| Formula | Space group | System | Method | Remark | Energy of formation [eV/atom] | lab value |
|---|---|---|---|---|---|---|
| Ag₂GeS₃ | No. 14 | - | DFT (LDA) | doubtful: it includes the strain energy of another functional's geometry | -0.24 | Ag2GeS3 (Cmc21): formation enthalpy = -198 kJ/mol, or -0.342 eV/atom (298 K, EMF) |
| Ca₃Cu₃AsPSb | No. 190 | - | DFT (r2SCAN) | - | -0.81 | - |
| Co2Ni5Pd | Pm | - | RPA@PBEsol | doubtful: it includes the strain energy of another functional's geometry | 0.02 | - |
| YAsSe | No. 62 | - | vdW-DF | doubtful: it includes the strain energy of another functional's geometry | -1.42 | - |
| Cu₂In₂Te₃S | No. 5 | - | DFT (r2SCAN) | - | -0.42 | - |
| TlHgInBr5Cl | P1 | - | DFT (r2SCAN) | - | -0.99 | - |
| BiSb₂GaTe₆ | No. 8 | two-dimensional crystal, 1-layer | r2SCAN+D3(BJ) | - | -0.12 | - |
| La₃Pd₂Si₂N₃ | No. 139 | - | PET-OMAD-S (machine-learned potential) | - | -1.18 | - |